Within r2SCAN shifted to the HSE06 gap, CeHgF₆ in Fm-3m, no. 225 is found to have a threshold energy for direct absorption of 10 per micrometer of 4.91 eV, an absorption coefficient at 589 nm from direct transitions of 0.00 per μm and an ideal PCE at 0.5 μm absorber thickness (direct transitions only) of 0.0 %.